Calculated properties

Crystal, Space group, Functional, Remark, Result
trigonal AuInSb2, "P3m1, no. 156", PET-OMat-S (machine-learned potential), -, formation energy 0.03 eV per atom
orthorhombic MnMoO4, "Cmmm, no. 65", SevenNet-0 (machine-learned potential), doubtful: it relaxed to a cell whose proportions differ from the given one's by over 8%, bulk modulus 115 GPa